HSE06 hybrid DFT run on Nd₂MgTi₄O₁₂ in Pm (remark: 4f levels left out) finished: theoretical Eg = 4.53 eV